Simulation summary

Within rev-vdW-DF2, Tl2As2SnS6 (P-3) is found to have a formation energy of -0.41 eV per atom.
Within PBE, HfO2 (Pca21) (-1.2% biaxial strain in the (001) plane) is found to have an energy relative to the unstrained cell of 4.868 meV/atom and a mean in-plane stress, positive in tension of -5.533 GPa.